First-principles data

- Pd2GeSi (Pmn21): DFT (PBEsol) unit-cell parameter a 3.475 Å, b 5.688 Å, cell length c 6.155 Å, density 8.559 g/cm^3, average nearest-neighbor distance 2.462 Å, average nearest-neighbor distance around Pd (CN = 10) 2.691 Å